{"formula": "IrZr(001) surface", "sg": "Cmcm, no. 63", "case": "6.5 Å thick film", "xc": "r²SCAN", "avg. NN distance rNN [Å]": 2.701, "distance between the top and bottom atomic planes of the slab [Å]": 4.491, "minimum distance between any two atoms [Å]": 2.681}
{"formula": "MgCd3Zn2Te2Se4", "sg": "Cm", "xc": "MACE-MPA-0 (machine-learned potential)", "volume [Å^3/atom]": 30}
{"formula": "CuAcTeO6", "sg": "P312, no. 149", "xc": "BEEF-vdW", "remark": "doubtful", "hole effective mass (harmonic mean over directions) [m0]": 4.678}
{"formula": "Cu8Ni4In3Sn", "sg": "I4mm", "xc": "GGA-PBEsol", "volume [Å^3/atom]": 13}
{"formula": "Ca2IrZn6", "sg": "P-3m1", "xc": "optPBE-vdW", "remark": "doubtful: it includes the strain energy of another functional's geometry", "ΔEf [eV/atom]": -0.3}
{"formula": "Ni2Mn(001) surface", "sg": "I41/amd, no. 141", "case": "21.5 Å thick film", "xc": "HSE", "electronic density of states near the Fermi level (within about 0.2 eV) [states/eV per atom]": 0.251, "spin polarisation near the Fermi level [%]": -20.61, "maximum spin magnetic moment on a single atom [μ_B]": 4.130}
{"formula": "PdPtLa2P2", "sg": "P-6m2, no. 187", "case": "neutral interstitial argon atom, simulation box of 24 atoms", "xc": "r²SCAN", "electronic density of states near the Fermi level (within about 0.4 eV) [states/eV per atom]": 0.295}
{"formula": "MnCr3O8", "sg": "Cm, no. 8", "xc": "r2SCAN0", "volume [Å^3/atom]": 11}